Pd4Se in P-421c, no. 114, +1.5% [001] uniaxial strain by PBEsol -> density of states within about 0.2 eV of the Fermi level 0.457 states/eV per atom, energy relative to the unstrained cell 0.760 meV/atom, uniaxial stress, positive in tension 1.129 GPa